* monoclinic TiVO4 in P21/c: r2SCAN+U shifted to the HSE06 gap n∞ 2.41, ε_inf 5.82, real part of the complex refractive index at 589 nm 2.61, long-wavelength birefringence 0.170, optical anisotropy Δn (589 nm) 0.258, energy at which direct absorption first reaches 1 per micrometre 2.39 eV
* CsCr(SeO4)2 in P-3: r2SCAN shifted to the HSE06 gap n∞ 1.71, ε_inf 2.91, real part of the complex refractive index at 589 nm 1.73, long-wavelength birefringence 0.014, optical anisotropy Δn (589 nm) 0.016, νd 46
* Li4DyTm3S8 in R-3m: r2SCAN shifted to the HSE06 gap n∞ 2.32, ε_inf 5.38, real part of the complex refractive index at 589 nm 2.43, long-wavelength birefringence 0.095, optical anisotropy Δn (589 nm) 0.117, νd 16
* monoclinic TiAsO4 in Cm: r2SCAN+U shifted to the HSE06 gap n∞ 2.08, ε_inf 4.31, real part of the complex refractive index at 589 nm 2.15, long-wavelength birefringence 0.238, optical anisotropy Δn (589 nm) 0.278, νd 19
* monoclinic Bi3O4F in C2: r2SCAN shifted to the HSE06 gap n∞ 2.17, ε_inf 4.71, real part of the complex refractive index at 589 nm 2.25, long-wavelength birefringence 0.073, optical anisotropy Δn (589 nm) 0.085, νd 19
* monoclinic Na2Co(AsO4)(CO3) in P21/m: r2SCAN+U shifted to the HSE06 gap n∞ 1.74, ε_inf 3.01, real part of the complex refractive index at 589 nm 1.77, long-wavelength birefringence 0.128, optical anisotropy Δn (589 nm) 0.138, νd 26
* cubic CaSnF6 in Fm-3m: r2SCAN shifted to the HSE06 gap n∞ 1.35, ε_inf 1.81, real part of the complex refractive index at 589 nm 1.35, νd 92, energy at which direct absorption first reaches 1 per micrometre 8.69 eV, calculated optical absorption onset relative to Eg 0.60 eV
* CsAtO3 in R3m: r2SCAN shifted to the HSE06 gap with spin–orbit coupling n∞ 2.14, ε_inf 4.58, real part of the complex refractive index at 589 nm 2.31, long-wavelength birefringence 0.235, optical anisotropy Δn (589 nm) 0.348, energy at which direct absorption first reaches 1 per micrometre 2.34 eV
* monoclinic K3Ba2NpO6 in C2/m: r2SCAN shifted to the HSE06 gap n∞ 1.80, ε_inf 3.23, real part of the complex refractive index at 589 nm 1.83, long-wavelength birefringence 0.060, optical anisotropy Δn (589 nm) 0.067, νd 33
* rhombohedral PuWO6 in R-3: r2SCAN shifted to the HSE06 gap n∞ 2.54, ε_inf 6.43, real part of the complex refractive index at 589 nm 2.82, long-wavelength birefringence 0.149, optical anisotropy Δn (589 nm) 0.282, energy at which direct absorption first reaches 1 per micrometre 2.24 eV
* γ-P3N5 in Imm2: r2SCAN shifted to the HSE06 gap n∞ 2.15, ε_inf 4.63, real part of the complex refractive index at 589 nm 2.19, long-wavelength birefringence 0.118, optical anisotropy Δn (589 nm) 0.120, νd 43
* monoclinic K2Zn(SO4)2 in P21/c: r2SCAN shifted to the HSE06 gap n∞ 1.56, ε_inf 2.42, real part of the complex refractive index at 589 nm 1.57, long-wavelength birefringence 0.012, optical anisotropy Δn (589 nm) 0.012, νd 80
* orthorhombic NH4Sn(HPO4)F in Pnma: r2SCAN+rVV10 shifted to the HSE06 gap n∞ 1.75, ε_inf 3.06, real part of the complex refractive index at 589 nm 1.79, long-wavelength birefringence 0.135, optical anisotropy Δn (589 nm) 0.185, νd 22
* CsGa3(SeO3)2F6 in P63mc: r2SCAN shifted to the HSE06 gap n∞ 1.63, ε_inf 2.67, real part of the complex refractive index at 589 nm 1.65, long-wavelength birefringence 0.072, optical anisotropy Δn (589 nm) 0.077, νd 53
* Ba2Sr2Y2Cu6O13 in Fmm2: r2SCAN shifted to the HSE06 gap n∞ 2.45, ε_inf 5.98, real part of the complex refractive index at 589 nm 2.85, long-wavelength birefringence 0.659, optical anisotropy Δn (589 nm) 1.146, energy at which direct absorption first reaches 1 per micrometre 2.30 eV
* Li3TlRh2O6 in C2/m: r2SCAN shifted to the HSE06 gap n∞ 2.38, ε_inf 5.68, real part of the complex refractive index at 589 nm 2.52, long-wavelength birefringence 0.364, optical anisotropy Δn (589 nm) 0.460, νd 12
* AgFe(SeO4)2 in C2/m: r2SCAN+U shifted to the HSE06 gap n∞ 1.92, ε_inf 3.68, real part of the complex refractive index at 589 nm 2.01, long-wavelength birefringence 0.076, optical anisotropy Δn (589 nm) 0.121, energy at which direct absorption first reaches 1 per micrometre 2.56 eV
* monoclinic BaTcBr6 in C2/m: r2SCAN+rVV10 shifted to the HSE06 gap n∞ 2.26, ε_inf 5.13, real part of the complex refractive index at 589 nm 2.50, long-wavelength birefringence 0.082, optical anisotropy Δn (589 nm) 0.068, energy at which direct absorption first reaches 1 per micrometre 2.50 eV
* orthorhombic CsLiHfS3 in Cmcm: r2SCAN shifted to the HSE06 gap n∞ 2.32, ε_inf 5.40, real part of the complex refractive index at 589 nm 2.50, long-wavelength birefringence 0.214, optical anisotropy Δn (589 nm) 0.340, energy at which direct absorption first reaches 1 per micrometre 2.67 eV
* C13H16FN5O2S2 in P-1: r2SCAN+rVV10 shifted to the HSE06 gap n∞ 1.78, ε_inf 3.17, real part of the complex refractive index at 589 nm 1.83, long-wavelength birefringence 0.237, optical anisotropy Δn (589 nm) 0.279, νd 21
* BaRh2F12 in P-1: r2SCAN+rVV10 shifted to the HSE06 gap n∞ 1.99, ε_inf 3.96, real part of the complex refractive index at 589 nm 3.12, long-wavelength birefringence 0.121, optical anisotropy Δn (589 nm) 0.536, energy at which direct absorption first reaches 1 per micrometre 2.03 eV
* rhombohedral ordered W0.5Mo0.5F3 in R-3: r2SCAN+U shifted to the HSE06 gap n∞ 1.67, ε_inf 2.79, real part of the complex refractive index at 589 nm 1.71, long-wavelength birefringence 0.024, optical anisotropy Δn (589 nm) 0.030, νd 23
* KCoAsO4 in R-3: r2SCAN+U shifted to the HSE06 gap n∞ 1.71, ε_inf 2.91, real part of the complex refractive index at 589 nm 1.73, long-wavelength birefringence 0.017, optical anisotropy Δn (589 nm) 0.021, νd 38
* orthorhombic EuTmCuS3 in Cmcm: r2SCAN shifted to the HSE06 gap n∞ 2.61, ε_inf 6.82, real part of the complex refractive index at 589 nm 2.49, long-wavelength birefringence 0.178, optical anisotropy Δn (589 nm) 0.058, energy at which direct absorption first reaches 1 per micrometre 1.56 eV
* K2TiI2Cl4 in I4/mmm: r2SCAN+rVV10 shifted to the HSE06 gap n∞ 2.05, ε_inf 4.20, real part of the complex refractive index at 589 nm 2.28, long-wavelength birefringence 0.124, optical anisotropy Δn (589 nm) 0.193, energy at which direct absorption first reaches 1 per micrometre 2.49 eV
* orthorhombic Rb2MnSe2 in Ibam: r2SCAN+rVV10 shifted to the HSE06 gap n∞ 2.02, ε_inf 4.09, real part of the complex refractive index at 589 nm 2.12, long-wavelength birefringence 0.098, optical anisotropy Δn (589 nm) 0.123, νd 13
* monoclinic SrAg2F6 in P21/m: r2SCAN shifted to the HSE06 gap n∞ 1.77, ε_inf 3.14, real part of the complex refractive index at 589 nm 1.90, long-wavelength birefringence 0.361, optical anisotropy Δn (589 nm) 0.501, νd 4.9
* monoclinic Ba2EuNbO6 in C2/c: r2SCAN shifted to the HSE06 gap n∞ 1.97, ε_inf 3.89, real part of the complex refractive index at 589 nm 2.01, long-wavelength birefringence 0.011, optical anisotropy Δn (589 nm) 0.012, νd 34
* orthorhombic CaZnOS in Pnma: r2SCAN shifted to the HSE06 gap n∞ 2.05, ε_inf 4.21, real part of the complex refractive index at 589 nm 2.11, long-wavelength birefringence 0.108, optical anisotropy Δn (589 nm) 0.123, νd 24
* triclinic KMnBr5 in P-1: r2SCAN+U+rVV10 shifted to the HSE06 gap n∞ 2.31, ε_inf 5.33, real part of the complex refractive index at 589 nm 2.57, long-wavelength birefringence 0.275, optical anisotropy Δn (589 nm) 0.560, energy at which direct absorption first reaches 1 per micrometre 1.45 eV
* monoclinic Li3ZrCl7 in Cm: r2SCAN+rVV10 shifted to the HSE06 gap n∞ 1.67, ε_inf 2.79, real part of the complex refractive index at 589 nm 1.70, long-wavelength birefringence 0.026, optical anisotropy Δn (589 nm) 0.029, νd 29
* trigonal CsTlSiF6 in P312: r2SCAN shifted to the HSE06 gap n∞ 1.48, ε_inf 2.19, real part of the complex refractive index at 589 nm 1.50, long-wavelength birefringence 0.009, optical anisotropy Δn (589 nm) 0.007, νd 48